m-hafnium oxide, Ti_Hf-Nᵢ, M_tot = 0 μ_B at q = -1, M_tot = 1 μ_B at q = -2, metastable state at q = -1 by DD-r²SCAN (remark: one charge is never the lowest (negative U); such values missed their lab check) -> Franck–Condon shift dFC in charge state -1, from the geometry of charge state -2 0.96 eV, mean number of phonons emitted (Huang–Rhys factor) on relaxing in charge state -1 from the charge -2 geometry 17, ħΩ (charge -1, -1/-2 configuration coordinate) 49 meV, Franck–Condon shift dFC in charge state -2, from the geometry of charge state -1 1.00 eV, mean number of phonons emitted (Huang–Rhys factor) on relaxing in charge state -2 from the charge -1 geometry 19, ħΩ (charge -2, -1/-2 configuration coordinate) 47 meV
anatase TiO2 in I41/amd, Fe on Ti's site, net spin 5 μB at charge -1 and 4 μB at charge -2 by DD-r²SCAN (remark: from an extrapolated curve; such values missed their lab check) -> Franck–Condon shift dFC in charge state -2, from the geometry of charge state -1 0.50 eV, mean number of phonons emitted (Huang–Rhys factor) on relaxing in charge state -2 from the charge -1 geometry 7.0